| formula | system | functional | remark | result |
|---|---|---|---|---|
| pristine W(110) compared with an amorphous Si3N4 surface carrying 4.3 NH2 and 4.3 NH groups per nm² | initial uptake of bis(cyclopentadienyl)dimethylhafnium after the inhibitor acetic acid (100 Pa; a full layer wherever it stays), precursor supplied at 10 Pa | transition-state theory on optB88-vdW//r2SCAN+rVV10 (no better than guessing on published processes) | r2SCAN+rVV10 missed its lab check on sticking probabilities; first steps on ideal surfaces, not a film's selectivity; one patch of a glass that a learned potential made; the slab has a lower form; this approach missed its lab check on selectivity; uptake on Si3N4 is rough; uptake on W(110) may be too low | log10 of the uptake rate on W(110) over that on Si3N4 (150 °C) -65.9; log10 of the uptake rate on W(110) over that on Si3N4 (250 °C) -53.5; log10 of the uptake rate on W(110) over that on Si3N4 (350 °C) -45.1 |
| a-GaZnO (Ga:Zn = 1:2) | O atom (neighbours Ga at 1.81 Å (which has 4 O), Zn at 1.86 Å (2 O), Zn at 1.96 Å (4 O); 5.73 Å from the defect) at an O vacancy holding one H (charge 0; as H on metal; the missing O was bonded to 1 Ga and 2 Zn; nearest metals Ga at 1.8 Å, Zn at 1.9 Å, Zn at 2.1 Å, Zn at 3.0 Å and Ga at 3.4 Å) | r2SCAN meta-GGA | a learned potential made the glass; this form is never the stable one in HSE06 | net s spin on the atom (in its PAW sphere) 0.005 electrons; net p spin on the atom (in its PAW sphere) 0.048 electrons |